Calculated properties

[r2SCAN] SnPd2Mg (No. 225): minimum over directions of the r2SCAN phonon-limited resistivity ρ at 300 K = 10.12 μΩ·cm, resistivity anisotropy ρ_max/ρ_min (r2SCAN) = 1, Ziman resistivity ρe-ph at T = 77 K (r²SCAN) = 2.15 μΩ·cm, phonon-limited temperature coefficient of resistivity α (r2SCAN, 300 K) = 0.34 % per K, Drude mean free time of electrons at 300 K from the r2SCAN functional = 8.5 fs, ħω_p (r²SCAN) = 7.56 eV
[r2SCAN] Zr4C3O (No. 221): minimum over directions of the r2SCAN phonon-limited resistivity ρ at 300 K = 20.70 μΩ·cm, resistivity anisotropy ρ_max/ρ_min (r2SCAN) = 1, Ziman resistivity ρe-ph at T = 77 K (r²SCAN) = 1.70 μΩ·cm, phonon-limited temperature coefficient of resistivity α (r2SCAN, 300 K) = 0.455 % per K, Drude relaxation time at 300 K = 8.8 fs, ħω_p (r²SCAN) = 5.20 eV
[r2SCAN] Al2TiGe (No. 139): minimum over directions of the r2SCAN phonon-limited resistivity ρ at 300 K = 27.89 μΩ·cm, resistivity anisotropy ρ_max/ρ_min (r2SCAN) = 1.28, Ziman resistivity ρe-ph at T = 77 K (r²SCAN) = 3.49 μΩ·cm, phonon-limited temperature coefficient of resistivity α (r2SCAN, 300 K) = 0.39 % per K, Drude relaxation time at 300 K = 12.5 fs, ħω_p (r²SCAN) = 3.46 eV
[r2SCAN] PtNaP (No. 198): minimum over directions of the r2SCAN phonon-limited resistivity ρ at 300 K = 46.83 μΩ·cm, resistivity anisotropy ρ_max/ρ_min (r2SCAN) = 1, Ziman resistivity ρe-ph at T = 77 K (r²SCAN) = 7.83 μΩ·cm, phonon-limited (1/ρ)(dρ/dT) at T = 300 K = 0.37 % per K, Drude mean free time of electrons at 300 K from the r2SCAN functional = 12.3 fs, ħω_p (r²SCAN) = 2.91 eV
[r2SCAN] niobium phosphide (NbP) (No. 187): minimum over directions of the r2SCAN phonon-limited resistivity ρ at 300 K = 14.54 μΩ·cm, resistivity anisotropy ρ_max/ρ_min (r2SCAN) = 2.2, Ziman resistivity ρe-ph at T = 77 K (r²SCAN) = 1.82 μΩ·cm, phonon-limited (1/ρ)(dρ/dT) at T = 300 K = 0.42 % per K, Drude mean free time of electrons at 300 K from the r2SCAN functional = 44.5 fs, ħω_p (r²SCAN) = 2.19 eV
[r2SCAN] KCo2P2 (I4/mmm): minimum over directions of the r2SCAN phonon-limited resistivity ρ at 300 K = 12.13 μΩ·cm, resistivity anisotropy ρ_max/ρ_min (r2SCAN) = 18.61, electron-phonon resistivity at 77 K in the Ziman approximation = 1.80 μΩ·cm, phonon-limited temperature coefficient of resistivity α (r2SCAN, 300 K) = 0.401 % per K, Drude mean free time of electrons at 300 K from the r2SCAN functional = 25.0 fs, ħω_p (r²SCAN) = 3.32 eV
[r2SCAN] LuYMg2Hg4 (P4/mmm): minimum over directions of the r2SCAN phonon-limited resistivity ρ at 300 K = 10.00 μΩ·cm, resistivity anisotropy ρ_max/ρ_min (r2SCAN) = 1.25, Ziman resistivity ρe-ph at T = 77 K (r²SCAN) = 2.27 μΩ·cm, phonon-limited temperature coefficient of resistivity α (r2SCAN, 300 K) = 0.34 % per K, Drude mean free time of electrons at 300 K from the r2SCAN functional = 13.2 fs, ħω_p (r²SCAN) = 5.89 eV
[r2SCAN] La3GaN (R-3c): minimum over directions of the r2SCAN phonon-limited resistivity ρ at 300 K = 62.68 μΩ·cm, resistivity anisotropy ρ_max/ρ_min (r2SCAN) = 1.08, Ziman resistivity ρe-ph at T = 77 K (r²SCAN) = 12.86 μΩ·cm, phonon-limited temperature coefficient of resistivity α (r2SCAN, 300 K) = 0.354 % per K, Drude mean free time of electrons at 300 K from the r2SCAN functional = 7.6 fs, ħω_p (r²SCAN) = 3.17 eV
[r2SCAN] Ir2BaBP (No. 129): minimum over directions of the r2SCAN phonon-limited resistivity ρ at 300 K = 45.12 μΩ·cm, resistivity anisotropy ρ_max/ρ_min (r2SCAN) = 3.09, Ziman resistivity ρe-ph at T = 77 K (r²SCAN) = 8.59 μΩ·cm, phonon-limited temperature coefficient of resistivity α (r2SCAN, 300 K) = 0.385 % per K, Drude mean free time of electrons at 300 K from the r2SCAN functional = 7.5 fs, ħω_p (r²SCAN) = 3.35 eV
[r2SCAN] LiGa3 (Pm-3m): minimum over directions of the r2SCAN phonon-limited resistivity ρ at 300 K = 7.23 μΩ·cm
[r2SCAN] ThSbAs (P4/nmm): minimum over directions of the r2SCAN phonon-limited resistivity ρ at 300 K = 13.05 μΩ·cm, resistivity anisotropy ρ_max/ρ_min (r2SCAN) = 2.39, Ziman resistivity ρe-ph at T = 77 K (r²SCAN) = 2.94 μΩ·cm, phonon-limited temperature coefficient of resistivity α (r2SCAN, 300 K) = 0.35 % per K, Drude relaxation time at 300 K = 12.3 fs, ħω_p (r²SCAN) = 4.96 eV
[r2SCAN] ScLuS2 (No. 166): minimum over directions of the r2SCAN phonon-limited resistivity ρ at 300 K = 35.08 μΩ·cm, resistivity anisotropy ρ_max/ρ_min (r2SCAN) = 1.05, Ziman resistivity ρe-ph at T = 77 K (r²SCAN) = 6.88 μΩ·cm, phonon-limited temperature coefficient of resistivity α (r2SCAN, 300 K) = 0.35 % per K, Drude mean free time of electrons at 300 K from the r2SCAN functional = 3.2 fs, ħω_p (r²SCAN) = 6.54 eV
[r2SCAN] Co2CsAs2 (No. 139): minimum over directions of the r2SCAN phonon-limited resistivity ρ at 300 K = 15.36 μΩ·cm, resistivity anisotropy ρ_max/ρ_min (r2SCAN) = 10.41, Ziman resistivity ρe-ph at T = 77 K (r²SCAN) = 3.32 μΩ·cm, phonon-limited temperature coefficient of resistivity α (r2SCAN, 300 K) = 0.37 % per K, Drude mean free time of electrons at 300 K from the r2SCAN functional = 24.4 fs, ħω_p (r²SCAN) = 3.02 eV
[r2SCAN] Ga3Zr2 (No. 43): minimum over directions of the r2SCAN phonon-limited resistivity ρ at 300 K = 27.04 μΩ·cm, resistivity anisotropy ρ_max/ρ_min (r2SCAN) = 2.36, Ziman resistivity ρe-ph at T = 77 K (r²SCAN) = 6.05 μΩ·cm, phonon-limited temperature coefficient of resistivity α (r2SCAN, 300 K) = 0.362 % per K, Drude mean free time of electrons at 300 K from the r2SCAN functional = 11.3 fs, ħω_p (r²SCAN) = 3.32 eV
[r2SCAN] AuPdLi2 (No. 139): minimum over directions of the r2SCAN phonon-limited resistivity ρ at 300 K = 2.91 μΩ·cm, resistivity anisotropy ρ_max/ρ_min (r2SCAN) = 2.6, Ziman resistivity ρe-ph at T = 77 K (r²SCAN) = 0.61 μΩ·cm, phonon-limited temperature coefficient of resistivity α (r2SCAN, 300 K) = 0.375 % per K, Drude mean free time of electrons at 300 K from the r2SCAN functional = 26.4 fs, ħω_p (r²SCAN) = 7.12 eV
[r2SCAN] SnInNi3S2 (No. 166): minimum over directions of the r2SCAN phonon-limited resistivity ρ at 300 K = 18.47 μΩ·cm, resistivity anisotropy ρ_max/ρ_min (r2SCAN) = 3.12, Ziman resistivity ρe-ph at T = 77 K (r²SCAN) = 3.84 μΩ·cm, phonon-limited temperature coefficient of resistivity α (r2SCAN, 300 K) = 0.37 % per K, Drude mean free time of electrons at 300 K from the r2SCAN functional = 14.0 fs, ħω_p (r²SCAN) = 3.82 eV
[r2SCAN] V2IrBe3 (R-3m): minimum over directions of the r2SCAN phonon-limited resistivity ρ at 300 K = 25.15 μΩ·cm, resistivity anisotropy ρ_max/ρ_min (r2SCAN) = 2.17, Ziman resistivity ρe-ph at T = 77 K (r²SCAN) = 5.09 μΩ·cm, phonon-limited (1/ρ)(dρ/dT) at T = 300 K = 0.39 % per K, Drude mean free time of electrons at 300 K from the r2SCAN functional = 7.4 fs, ħω_p (r²SCAN) = 4.10 eV
[r2SCAN] rock-salt yttrium antimonide: minimum over directions of the r2SCAN phonon-limited resistivity ρ at 300 K = 24.29 μΩ·cm, resistivity anisotropy ρ_max/ρ_min (r2SCAN) = 1, Ziman resistivity ρe-ph at T = 77 K (r²SCAN) = 3.85 μΩ·cm, phonon-limited temperature coefficient of resistivity α (r2SCAN, 300 K) = 0.36 % per K, Drude mean free time of electrons at 300 K from the r2SCAN functional = 45.4 fs, ħω_p (r²SCAN) = 2.11 eV